First-principles data

At the a tunnelling model on HSE06+SOC level, substitutional Se on Si site 8 of plane 5, with 4 Si nearest neighbors, in wide sample 1 of an amorphous Ti0.50Si0.50 contact to Si shows a common logarithm of the specific contact resistance ρ_c in Ω·cm² of -9.45.
At the a tunnelling model on r²SCAN (VASP, relaxed) level, the amorphous Ti0.50(Si,Ge)0.50 contact to Si0.5Ge0.5 with Ge replaced by Ga at film site 6 (neighbouring atoms 7 Ti, 1 Ge and 1 Si, sample 4) shows a common logarithm of the specific contact resistance ρ_c in Ω·cm² of -8.98.
According to a tunnelling model on r²SCAN (VASP, relaxed), silicon contacted by amorphous Ti0.50Si0.50 (sample 3) with As in place of Si at site 1 of plane 5 (4 neighboring Si atoms) has a common logarithm of the specific contact resistance ρ_c in Ω·cm² of -9.55.
According to a tunnelling model on r²SCAN (VASP, relaxed, spin orbit: False), Sb at film void site 1 (neighbors Ti ×3, Si ×5) in a-Ti0.50Si0.50/Si contact stack sample #11 has a common logarithm of the specific contact resistance ρ_c in Ω·cm² of -9.26.
According to a tunnelling model on r²SCAN (VASP, relaxed, spin orbit: False), the In_Si defect coordinated to 3 Ti and 2 Si at site 4 in plane 2 of Si/a-Ti0.50Si0.50 junction sample 11 has a common logarithm of the specific contact resistance ρ_c in Ω·cm² of -8.80.